Computed values

| Formula | Space group | System | Theory | Remark | Substitution energy E_sub [eV] |
|---|---|---|---|---|---|
| InB3P2Sb2 | R3m | Cd substituting for In, 1 in 4 | PBE | doubtful | -0.14 |
| V2HfMoO8 | Cmmm | Nb substituting for V, 1 in 4 | PBE | doubtful | -1.15 |
| La3GdPt4Bi4 | P-43m, #215 | point defect Ga_Pt, substituted fraction x = 1/8 | MACE-MPA-0 (machine-learned potential) | - | 1.95 |
| Mo3ReS8 | Pmm2, #25 | point defect Bi_Mo (site 1 of 3), substituted fraction x = 1/6 | vdW-DF-cx | doubtful: it includes the strain energy of another functional's geometry | 5.95 |
| IrPtSi2 | P21/m | As substituting for Si (6-fold site), 1 in 16 | PBEsol | - | 1.24 |
| 4H-SiC | P63mc, #186 | point defect N_C (site 1 of 2), substituted fraction x = 1/16 | PBE+D3(BJ) | doubtful: it includes the strain energy of another functional's geometry | -0.05 |
| WSBr | F-43m, #216 | W-site vanadium, substituted fraction x = 1/8 | PBE | - | -1.03 |
| WN | P63mc, #186 | point defect O_N, substituted fraction x = 1/18 | PBEsol | - | -1.73 |
| half-Heusler NiZnSb | - | point defect Au_Ni, substituted fraction x = 1/8 | MACE-MPA-0 (machine-learned potential) | - | 0.48 |
| PdSe2 | Pa-3, #205 | point defect Co_Pd, substituted fraction x = 1/8 | SevenNet-l3i5 (machine-learned potential) | - | 0.05 |
| epsilon-Fe2N-type W2C | - | point defect S_C (site 1 of 2), substituted fraction x = 1/9 | AM05 | doubtful: it includes the strain energy of another functional's geometry | 2.26 |
| InAl2As3 | P3m1, #156 | point defect Si_Al (site 2 of 2), substituted fraction x = 1/8 | PBE+D4 | doubtful: it includes the strain energy of another functional's geometry | 1.61 |
| GaAlP2 | R3m | Cd substituting for Al, 1 in 7 | r²SCAN | - | 1.65 |
| NbWS4 | P-6m2 | Br substituting for S (next to 3 W), 1 in 16 | SevenNet-0 (machine-learned potential) | doubtful: it includes the strain energy of another functional's geometry | 0.83 |
| Ti2CTe2 | I4/mmm, #139 | point defect Sb_Te, substituted fraction x = 1/10 | r2SCAN+rVV10 | - | 0.95 |
| TiSiC2 | P3m1 | Al substituting for Si (site 1 of 2), 1 in 8 | WC | doubtful: it includes the strain energy of another functional's geometry | 1.49 |
| MnPt2Ni9 | P2/m, #10 | point defect Cu_Pt, substituted fraction x = 1/4 | PET-OMat-S (machine-learned potential) | - | 0.40 |
| LuBiAl2O6 | R3 | Ge substituting for Bi, 1 in 4 | r²SCAN | - | 1.14 |
| Ge2Si | C2/m, #12 | point defect Sb_Ge (next to 3 Ge and 1 Si), +0.5% (001) biaxial strain ({311} of the parent cubic lattice), 1 out of 24 replaced | PET-MAD-S 1.6 (machine-learned potential) | - | 0.69 |
| GaAl2N3 | Pm, #6 | point defect In_Ga (site 1 of 2), substituted fraction x = 1/4 | revPBE | doubtful: it includes the strain energy of another functional's geometry | 1.48 |
| WMoO6 | P4mm, #99 | point defect Nb_W, substituted fraction x = 1/4 | PBEsol | - | 0.17 |
| Ge5Si3 | R3m, #160 | point defect Al_Si (site 1 of 3), substituted fraction x = 1/12 | PBE | doubtful: it includes the strain energy of another functional's geometry | 0.32 |
| gamma-GaSe | R3m | Bi substituting for Se (site 2 of 2), 1 in 14 | PET-OMat-S+D3(BJ) (machine-learned potential) | - | 2.00 |
| pseudocubic CdIn2Se4 | - | point defect Au_Cd, substituted fraction x = 1/4 | PW91 | doubtful: it includes the strain energy of another functional's geometry | 2.35 |